First-principles data

With SevenNet-0 (machine-learned potential), we obtain for ReRh<sub>2</sub> in Cmcm, #63 (-2% (010) biaxial strain) a lowest optical phonon frequency at Γ (imaginary shown as negative) of 29.70 cm^-1. With PET-OMAD-S (machine-learned potential), we obtain for Cd<sub>6</sub>ZnS<sub>2</sub>Se<sub>5</sub> in R3m, #160 a lowest optical phonon frequency at Γ (imaginary shown as negative) of 18.77 cm^-1. With SOGGA, we obtain for TeO<sub>2</sub> in Fdd2, #43 a lowest optical phonon frequency at Γ (imaginary shown as negative) of 140.1 cm^-1. Calculations on TaCo<sub>3</sub> in I4/mmm, #139 with GGA-PBEsol yield a lowest optical phonon frequency at Γ (imaginary shown as negative) of 175.2 cm^-1. With r2SCAN+rVV10, we obtain for MoTlOCl<sub>4</sub> in C2, #5 (-1.5% (100) biaxial strain) a lowest optical phonon frequency at Γ (imaginary shown as negative) of 39.19 cm^-1. Calculations on B3 MgSe (+1.5% (001) biaxial strain) with GGA-PBEsol yield a lowest optical phonon frequency at Γ (imaginary shown as negative) of 261.6 cm^-1, a relative permittivity ε<sub>r</sub> (electronic contribution, averaged over directions) of 4.769, a n<sub>avg</sub> (long-wavelength limit, mean over directions) of 2.184 and a birefringence Δn (n<sub>e</sub> − n<sub>o</sub>) of -0.006. Measurements on unstrained MgSe (phase not stated) find a refractive index of 2.44 (at 589 nm). Measurements on unstrained MgSe (rock-salt, Fm-3m) find an electronic permittivity of 5.95. With GGA-PBEsol, we obtain for InGaAl2P4 in Cm (-1.5% biaxial strain in the (001) plane) a lowest optical phonon frequency at Γ (imaginary shown as negative) of 61.39 cm^-1, a relative permittivity ε<sub>r</sub> (electronic contribution, averaged over directions) of 9.451 and a n<sub>avg</sub> (long-wavelength limit, mean over directions) of 3.074. Calculations on In<sub>2</sub>GaAlSb<sub>4</sub> in Amm2, #38 with PET-OMAD-S (machine-learned potential) yield a lowest optical phonon frequency at Γ (imaginary shown as negative) of 36.11 cm^-1, a κ<sub>l</sub>,avg (300 K) of 10.12 W/m·K and a direction-averaged lattice contribution to the thermal conductivity at 300 K with every element isotopically pure of 10.19 W/m·K.